First-principles data

According to r²SCAN+rVV10, the rearranged bare (010) surface of β-Ga2O3 after bromine replaces 2.9 oxygen atoms per square nanometer in a ratio of 2 Br to one O (A = 1.37 nm² per surface cell) (remark: a rebuilt layer, which a real surface needn't reach; from a provisional projection) has an average Br–Ga ICOHP of added Br bonded to 1 Ga of -6.42 eV and an ICOBI-derived mean bond order of Br–Ga bonds formed by added Br having 1 Ga in the first coordination shell of 0.90.

At the r²SCAN+rVV10 level, a top Ni atom (originally bonded to 5 Cl) carrying 1 acac (the surface has 1 Cl fewer) on (10-14) facet of NiCl2 (A = 1.44 nm² per surface cell) shows a Ni Bader charge of 1.21 e, an overall QTAIM (Bader) charge of the ligands of -0.61 e, an outward shift of the Ni atom of 0.34 angstrom, a minimum Ni-surface bond length of 2.39 angstrom and a number of surface bonds retained by the Ni atom of 4.